Computed values

## P6Sc2Sr3U (C2/m, #12)
r2SCAN meta-GGA results
volume: 23.9 Å^3/atom

## InRb2ScTe4 (I-42m, #121)
r²SCAN+rVV10 results
conduction-band effective mass: 2.80 m_0

## P2ScY (R-3m, #166)
r2SCAN meta-GGA results
density of states at the Fermi level: 0.092 per eV per atom

## Hf2N3Y (Immm, #71)
r2SCAN meta-GGA results
DOS at E_F with SOC: 0.25 per eV per atom
cohesive energy E_c including the spin-orbit interaction: 6.98 eV per atom

## CuGeLaN (P4/nmm, #129)
r2SCAN meta-GGA results
color coordinate L*: 62
CIELAB red-green coordinate a*: 13
yellowness (b*): 4
chroma C*: 14

## Sc2Rh3Si (R-3m)
r2SCAN meta-GGA results
interband part of Im ε(ω) at a photon energy of 0.5 eV: 49
interband part of Im ε(ω) at a photon energy of 0.75 eV: 33
interband part of Im ε(ω) at a photon energy of 1 eV: 31
interband part of Im ε(ω) at a photon energy of 1.25 eV: 37
interband part of Im ε(ω) at a photon energy of 1.5 eV: 35
interband part of Im ε(ω) at a photon energy of 2 eV: 29

## CoRuF5 (C2/c)
r²SCAN+U shifted to the HSE06 gap results
refractive index at 589 nm at 18° to the c axis: 1.70
refractive index at 589 nm for light polarized at 14° to b: 1.71
n(589 nm) at 36° from the a axis: 1.76

## Ba3Cu2Sb4 (C2/m, #12)
r²SCAN+rVV10 results
real part ε_1 of the complex permittivity for 633 nm light: 9.9
imaginary part of the relative permittivity at 633 nm: 7.9

## KP3Si2 (C2/c, #15)
r²SCAN + SOC results
spin-orbit-induced spin splitting in the valence band: 0.00 meV
spin-splitting parameter α of the valence band: 0.00 eV Å
conduction-electron spin splitting: 0.00 meV
CB spin-splitting coefficient α: 0.00 eV Å

## InIr4Y (F-43m, #216)
r2SCAN meta-GGA results
yttrium 4d density of states at the Fermi energy per eV per yttrium atom: 0.45
iridium 5d density of states at the Fermi energy per eV per iridium atom: 1.20
indium 5s density of states at the Fermi energy per eV per indium atom: 0.15
indium 5p density of states at the Fermi energy per eV per indium atom: 0.14

## Pt4Si4Zr3 (Immm, #71)
r2SCAN meta-GGA results
density of states at the Fermi level: 0.19 per eV per atom

## Mg15V (P-6m2, #187)
r2SCAN meta-GGA results
Bader partial charge averaged over V sites: -4.93 e

## HfNb2Cr8Al (R3m)
r2SCAN meta-GGA results
interband part of Im ε(ω) at a photon energy of 3 eV: 21
interband part of Im ε(ω) at a photon energy of 5 eV: 11

## Pd2PuSi2 (I4/mmm, #139)
r2SCAN meta-GGA results
Bader partial charge averaged over Pu sites: 1.49 e
Bader partial charge averaged over Pd sites: -0.74 e
Bader partial charge averaged over Si sites: -0.01 e

## As4CuPdSr2 (Amm2, #38)
r2SCAN meta-GGA results
electric field gradient V_zz at Cu: 1.28 ×10²¹ V/m²
copper electric field gradient (EFG) asymmetry parameter: 0.44
size of the Cu NMR quadrupolar coupling C_Q: 6.83 MHz
highest zero-field quadrupole resonance frequency of the Cu nuclei: 3.52 MHz

## Cl4LiMgNa (Imma, #74)
r2SCAN meta-GGA results
ΔE_f: -2.10 eV per atom